DFT results

When an isolated Ag adatom on Mo(211) is calculated with transition-state theory on PBEsol with r²SCAN+rVV10's prefactor (remark: the same calculation in r2SCAN+rVV10 missed its lab check on barriers), the site-to-site jump frequency per path along the second-easiest direction at 25 °C is 0.0012 s⁻¹, the site-to-site jump frequency per path along the second-easiest direction at 100 °C is 1.3 s⁻¹, the site-to-site jump frequency per path along the second-easiest direction at 250 °C is 3700 s⁻¹ and the site-to-site jump frequency per path along the second-easiest direction at 400 °C is 310000 s⁻¹. When an isolated aluminum atom adsorbed on pristine monoclinic ZrO2(-111) is calculated with transition-state theory on PBEsol with r²SCAN+rVV10's prefactor (remark: the same calculation in r2SCAN+rVV10 missed its lab check on barriers), the site-to-site jump frequency per path along the second-easiest direction at 25 °C is 1.2e-06 s⁻¹, the site-to-site jump frequency per path along the second-easiest direction at 100 °C is 0.0078 s⁻¹, the site-to-site jump frequency per path along the second-easiest direction at 250 °C is 180 s⁻¹ and the site-to-site jump frequency per path along the second-easiest direction at 400 °C is 47000 s⁻¹. When an isolated titanium adatom on the (110) surface of copper subjected to 3% tensile biaxial strain is calculated with transition-state theory on PBEsol with r²SCAN+rVV10's prefactor (remark: not checked against measurements; the adatom is metastable, as it's lower once it enters or rearranges the surface), the site-to-site jump frequency per path along the second-easiest direction at 25 °C is 3.6e-13 s⁻¹, the site-to-site jump frequency per path along the second-easiest direction at 100 °C is 3.7e-08 s⁻¹, the site-to-site jump frequency per path along the second-easiest direction at 250 °C is 0.019 s⁻¹ and the site-to-site jump frequency per path along the second-easiest direction at 400 °C is 28 s⁻¹. We ran transition-state theory on r²SCAN+rVV10 on a single Zn adatom on bare AlN(10-10) (remark: this method missed its lab check on barriers) and found that its site-to-site jump frequency per path along the second-easiest direction at 25 °C is 3.4 s⁻¹, its site-to-site jump frequency per path along the second-easiest direction at 100 °C is 1300 s⁻¹, its site-to-site jump frequency per path along the second-easiest direction at 250 °C is 1.2e+06 s⁻¹ and its site-to-site jump frequency per path along the second-easiest direction at 400 °C is 5e+07 s⁻¹. We ran transition-state theory on PBEsol with r²SCAN+rVV10's prefactor on a lone Au ad-atom directly on GaAs(110), with no layer in between (remark: the same calculation in r2SCAN+rVV10 missed its lab check on barriers) and found that its site-to-site jump frequency per path along the second-easiest direction at 25 °C is 0.0024 s⁻¹, its site-to-site jump frequency per path along the second-easiest direction at 100 °C is 2.3 s⁻¹, its site-to-site jump frequency per path along the second-easiest direction at 250 °C is 5500 s⁻¹ and its site-to-site jump frequency per path along the second-easiest direction at 400 °C is 410000 s⁻¹. We ran transition-state theory on PBEsol on a single Ni adatom on Ru(10-10) (remark: the same calculation in r2SCAN+rVV10 missed its lab check on barriers) and found that its site-to-site jump frequency per path along the second-easiest direction at 25 °C is 8.5e-07 s⁻¹, its site-to-site jump frequency per path along the second-easiest direction at 100 °C is 0.0043 s⁻¹, its site-to-site jump frequency per path along the second-easiest direction at 250 °C is 73 s⁻¹ and its site-to-site jump frequency per path along the second-easiest direction at 400 °C is 16000 s⁻¹. We ran transition-state theory on r²SCAN+rVV10 on an isolated Na adatom on W(100) (remark: this method missed its lab check on barriers; the program warned about an electronic state; the slab's magnetism may be an artefact; only a scale, as the barrier is under 3 kT) and found that its site-to-site jump frequency per path along the second-easiest direction at 250 °C is 1.2e+11 s⁻¹ and its site-to-site jump frequency per path along the second-easiest direction at 400 °C is 2.3e+11 s⁻¹. We ran transition-state theory on rev-vdW-DF2 with r²SCAN+rVV10's prefactor on a single Fe adatom on bare NiAl(110) (remark: the same calculation in r2SCAN+rVV10 missed its lab check on barriers) and found that its site-to-site jump frequency per path along the second-easiest direction at 25 °C is 13000 s⁻¹, its site-to-site jump frequency per path along the second-easiest direction at 100 °C is 640000 s⁻¹, its site-to-site jump frequency per path along the second-easiest direction at 250 °C is 5.2e+07 s⁻¹ and its site-to-site jump frequency per path along the second-easiest direction at 400 °C is 6e+08 s⁻¹. When a lone N ad-atom directly on RuO2(110), with no layer in between is calculated with transition-state theory on r²SCAN+rVV10 with rev-vdW-DF2's prefactor (remark: this method missed its lab check on barriers; the adatom is metastable, as it's lower once it enters or rearranges the surface; the slab's magnetism may be an artefact), the site-to-site jump frequency per path along the second-easiest direction at 25 °C is 1.9e-16 s⁻¹, the site-to-site jump frequency per path along the second-easiest direction at 100 °C is 9.5e-11 s⁻¹, the site-to-site jump frequency per path along the second-easiest direction at 250 °C is 0.00030 s⁻¹ and the site-to-site jump frequency per path along the second-easiest direction at 400 °C is 1.2 s⁻¹. When a lone Y ad-atom directly on RuAl(110), with no layer in between is calculated with transition-state theory on rev-vdW-DF2 (remark: the same calculation in r2SCAN+rVV10 missed its lab check on barriers), the site-to-site jump frequency per path along the second-easiest direction at 25 °C is 0.064 s⁻¹, the site-to-site jump frequency per path along the second-easiest direction at 100 °C is 33 s⁻¹, the site-to-site jump frequency per path along the second-easiest direction at 250 °C is 42000 s⁻¹ and the site-to-site jump frequency per path along the second-easiest direction at 400 °C is 2.2e+06 s⁻¹. We ran transition-state theory on rev-vdW-DF2 with r²SCAN+rVV10's prefactor on one N adatom on adsorbate-free anatase TiO2(101) (remark: the same calculation in r2SCAN+rVV10 missed its lab check on barriers; it may desorb before it hops) and found that its site-to-site jump frequency per path along the second-easiest direction at 25 °C is 4.4e-30 s⁻¹, its site-to-site jump frequency per path along the second-easiest direction at 100 °C is 1.7e-21 s⁻¹, its site-to-site jump frequency per path along the second-easiest direction at 250 °C is 1.1e-11 s⁻¹ and its site-to-site jump frequency per path along the second-easiest direction at 400 °C is 2.9e-06 s⁻¹. When an isolated V adatom on Rh(110) is calculated with transition-state theory on RPBE with PBEsol's prefactor (remark: the same calculation in r2SCAN+rVV10 missed its lab check on barriers; the adatom is metastable, as it's lower once it enters or rearranges the surface; functionals disagree on its spin), the site-to-site jump frequency per path along the second-easiest direction at 25 °C is 6.8e-09 s⁻¹, the site-to-site jump frequency per path along the second-easiest direction at 100 °C is 8.1e-05 s⁻¹, the site-to-site jump frequency per path along the second-easiest direction at 250 °C is 3.6 s⁻¹ and the site-to-site jump frequency per path along the second-easiest direction at 400 °C is 1300 s⁻¹.